Formula	Space group	Case	Theory	Remark	Result
gas-phase reaction PbMe2 → PbMe + Me	-	-	ωB97M-V//PBE0-D3(BJ)	spin-orbit coupling is treated only roughly	bond dissociation enthalpy at 298 K 179.7 kJ/mol; Gibbs energy of reaction at 298 K and 1 bar 140 kJ/mol; Gibbs energy of reaction at 500 K and 1 bar 112 kJ/mol; Gibbs energy of reaction at 700 K and 1 bar 83 kJ/mol
Si(nPr)Cl3 adsorbed on Si(100)-(2×1), with one OH and one H on each dimer, and every OH on the same side of the row	-	molecular adsorption, coverage 0.85 nm⁻²	RPBE-D3//r2SCAN+rVV10	not checked against measurements	adsorption energy (negative if bound) -0.49 eV
amorphous In-Ga-Zn oxide (In:Ga:Zn = 2:3:1)	-	O vacancy holding one H (charge 0; as H on metal; the missing O was bonded to 1 In and 2 Ga; nearest metals In at 2.0 Å, Zn at 2.2 Å, In at 3.1 Å, Ga at 3.2 Å and Ga at 3.2 Å)	r²SCAN	not checked against measurements; a learned potential made the glass; this form is never the stable one in HSE06	standard deviation of the whole ESR pattern from In, Ga and H hyperfine splittings 443.4 mT; standard deviation of the whole ESR pattern from In, Ga and H hyperfine splittings (without the nucleus that adds most) 27.0 mT; participation ratio of the spin (as a share of a cell of about 170 atoms) 0.041
gas-phase dissociation TiCpF3 → TiF3 + Cp	-	-	B2GP-PLYP-D3(BJ)//ωB97X-D3(BJ)	not checked against measurements	bond dissociation energy at 0 K 3.28 eV
As1 In1	F-43m, no. 216	substitutional Be on the In sublattice at an anti-phase boundary on (110), after a lateral shift from the ideal structure, charge state -1	HSE06 on r2SCAN geometries	not checked against measurements; the reference site may not be converged	segregation energy (on the site nearest the fault plane, negative if bound) 0.111 eV; segregation energy (on the lowest site near the fault, negative if bound) 0.042 eV
Rh	Fm-3m, no. 225	free-standing (111) slab, 3.08 nm thick,, 14 monolayers, 300 K, transport along [1-21]	RPBE on rescaled r2SCAN geometries	not checked against measurements; functionals differ widely on its moments	ballistic conductance per width (Fermi level shifted by -0.2 eV) 74.2 G₀/nm; ballistic conductance per width (Fermi level shifted by -0.1 eV) 71.9 G₀/nm; ballistic conductance per width (Fermi level shifted by +0.1 eV) 70.7 G₀/nm; ballistic conductance per width (Fermi level shifted by +0.2 eV) 71.2 G₀/nm
N occupying the oxygen site in amorphous 3:1:1 In-Ga-Zn oxide	-	charge 0, with N bonded to Ga at 2.00 Å, In at 2.25 Å, In at 2.27 Å, In at 2.41 Å	r²SCAN	a learned potential made the glass	Bader charge of that N -1.26 e
gas-phase dissociation HfCl(NMe2)⁺ → HfCl⁺ + NMe2	-	-	ωB97M-V//ωB97X-D3(BJ)	not checked against measurements; spin-contaminated	dissociation energy at 0 K 4.37 eV
C1 W1	P-6m2, no. 187	Si atom occupying a C lattice site, chemical-potential range limited by precipitation of the pure elements or by vacancies forming spontaneously, without other compounds as competing phases	optB86b-vdW on r2SCAN geometries	not checked against measurements	solution energy (W-rich, Si from bulk Si) 3.02 eV; solution energy (C-rich, Si from bulk Si) 3.51 eV
intermediate in the aqueous cleavage of the Si-N bond of SiH-NH at a corner of the cage Si4(NH)6, whose other corners bear H (a cluster model of silicon nitride) by water	-	3 further explicit waters, in pure water, associative path; at this point: adduct	B3LYP-D4/C-PCM	-	Si-N distance (bond to the leaving group) 1.954 Å; Si-O distance (new bond) 1.782 Å; angle between the new bond and the bond to the leaving group 89 degrees
dried amorphous SiO2, with strained, exposed Si and 1.4 free OH per nm²	-	Si atom (in SiH3; bonded to 3 H, and to O of the surface) of reacted SiH4 (split into SiH3 (on O) and H (on Si)), coverage 0.69 per nm²	r2SCAN on r2SCAN+rVV10 geometries	one small patch, and a learned potential made the glass; the surface is metastable, as it has a lower form; other products may be lower	Bader charge of Si (ground state) 2.79 e; Bader charge of Si (with the core hole, counting its charge) 2.14 e; adsorbate's gain of Bader electrons with the core hole (which overstates the charge transfer) 0.27
amorphous multicomponent oxide with In, Ga and Zn cations in a mole ratio of 4:2:3	-	Ga atom (with a share of the trapped electrons; neighbours O at 1.91, 1.95, 1.95 and 2.03 Å; nearest metal Ga at 2.77 Å; 1.9 Å from the defect) at an O vacancy (charge 0; the missing O was bonded to 2 In and 2 Ga; nearest metals Ga at 1.5 Å, Ga at 1.9 Å, In at 2.4 Å, In at 2.5 Å and Zn at 3.5 Å)	LAK ΔSCF on r2SCAN geometries	not checked against measurements; a learned potential made the glass; it may ionize in a larger cell	core-level Ga 2p binding-energy shift (relative to its element's mean in the defect-free film) -0.36 eV
H-covered 4H-SiC(0001) with one adatom bound to each topmost Si	-	etch step (*C)3SiH + OH(g) → (*C)3Si• + H2O(g) (OH• taking H), periodic slab with a lateral area of 0.98 nm²	r2SCAN+rVV10	not checked against measurements; on the hexagonally stacked one of this polytype's two terraces	reaction energy (from the separated reactants to the separated products) -1.31 eV; reaction energy (from the separated reactants to the adsorbed products, before desorption) -1.47 eV; desorption energy of the gaseous product 0.16 eV
wurtzite GaN containing 4.17 at.% boron relative to total cations	-	ε = -3% (biaxial), (0001) film, Ga46B2N48 SQS supercell, collective wurtzite-to-wurtzite inversion via the layered-hexagonal geometry	GGA-PBEsol	-	spontaneous polarization (half the charge switched along c) 149.0 μC/cm²
the reaction WCl6* + SiI3* → WCl5* + SiClI3* on Si-terminated tetragonal WSi2(112)	-	-	harmonic transition-state theory on RPBE//rev-vdW-DF2	only an estimate, as no saddle converged; further bonds break past the saddle	log10 of the forward rate constant in s⁻¹ (200 °C, per site at unit coverages) -6.1; log10 of the forward rate constant in s⁻¹ (300 °C, per site at unit coverages) -2.9; log10 of the forward rate constant in s⁻¹ (400 °C, per site at unit coverages) -0.6
amorphous multicomponent oxide with In, Ga and Zn cations in a mole ratio of 5:1:6	-	nearest metal to an H on metal at interstitial H (charge -1)	r²SCAN	such values missed their lab check, which had only other elements; a learned potential made the glass; some sites include a lasting rearrangement of the glass; most sites probably have a lower form	size of the quadrupole coupling C_Q of ¹¹⁵In (mean over 6 sites where that is In) 199 MHz; size of the quadrupole coupling C_Q of ¹¹⁵In (lowest of 6 sites where that is In) 165 MHz; size of the quadrupole coupling C_Q of ¹¹⁵In (highest of 6 sites where that is In) 250 MHz; scatter (1σ) of the size of the quadrupole coupling C_Q of ¹¹⁵In (over 6 sites where that is In) 36 MHz